Crystal  Space group  System  Functional  Remark  Mean radial displacement of the defect's first coordination shell (positive outward) [Å]  Maximum host-atom displacement [Å]
VNi7  Fm-3m  neutral Vac(Ni) defect (next to 12 Ni), 32-atom cell  r2SCAN  doubtful  -0.027  0.027